Calculated properties

Compound & Symmetry & Functional & Remark & Result \\
\hline
La5ON4 & Immm & r²SCAN & - & daylight transmittance of a 10 nm film 72 %; hyperbolic bandwidth 0.00 eV; mean imaginary dielectric constant ε₂ due to interband transitions at wavelengths of 800 to 2500 nm 1.0 \\
cubic MgNi$_{4}$Ta & F-43m, no. 216 & r²SCAN & - & R at λ = 450 nm 63 %; R at λ = 550 nm 52 %; R at λ = 633 nm 58 %; R at λ = 650 nm 58 % \\
ScHfRhPt & F-43m & r²SCAN & metallic, and in good metals electrons carry most of the heat & Pugh's ratio B/G 4.20; longitudinal sound velocity v$_{L}$ 4.25 km/s; S-wave velocity V$_{S}$ 1.81 km/s; average elastic wave velocity v$_{m}$ 2.04 km/s; T$_{Debye}$ 235 K; κ$_{L}$,min 0.65 W m-1 K-1 \\
Sr2PdGa3Al4 & P-4m2 & r²SCAN & - & unscreened Drude plasma frequency ħω_p 4.44 eV; lowest principal unscreened plasma frequency 2.72 eV; lowest plasmon frequency 13.05 eV; α$_{s}$ (opaque sample) 42 %; daylight transmittance of a 10 nm film 17 %; hyperbolic bandwidth 0.00 eV \\
hexagonal Cs$_{6}$HoS$_{4}$ & P6$_{3}$mc, no. 186 & r²SCAN+rVV10 & - & NN Ho–S separation 2.58 Å; NN Cs–S separation 3.52 Å \\
tetragonal InPdTi$_{4}$ & P4/mmm, no. 123 & r²SCAN & - & R at λ = 450 nm 50 %; R at λ = 550 nm 56 %; R at λ = 633 nm 61 %; R at λ = 650 nm 61 % \\
monoclinic Mg(H$_{2}$PO$_{4}$)$_{2}$·2H$_{2}$O & P2$_{1}$/c, no. 14 & HSE06 & - & theoretical energy gap 7.66 eV \\
monoclinic Cu$_{2}$Se$_{3}$Ti & C2/m, no. 12 & r²SCAN & - & n(Cu 3d) per atom summed over filled states 9.7; occupied Cu 3d band centre relative to the VBM -2.63 eV; n(Ti 3d) per atom summed over filled states 2.7; occupied Ti 3d band centre relative to the VBM -2.65 eV; n(Se 4p) per atom summed over filled states 4.7; occupied Se 4p band centre relative to the VBM -3.50 eV \\